With SevenNet-l3i5 (machine-learned potential), we obtain for Cu₃VS₃Te (space group R3m) a lowest ω_opt(Γ) (< 0 if imaginary) of 64.43 1/cm.